First-principles data

Task: estimate the HSE06-D3//r2SCAN+rVV10 result for atomic N adsorbed on β-Si3N4(0001) with 6.0 Cl and 6.0 NH per nm² (coverage 0.67 per nm², reacted: NCl (with Cl from the surface, on Si)) (remark: not checked against measurements; other products may be lower).
Answer: reactive adsorption energy from the gas (negative if exothermic) -1.65 eV